Calculated properties

Task: estimate the r2SCAN result for AlB2-type NbB2.
Answer: average volume per atom 9 Å^3/atom

Q: What does r²SCAN+D3 give for hexagonal Pd2Ge [P-62m]?
A: The average volume per atom is 15 Å^3/atom.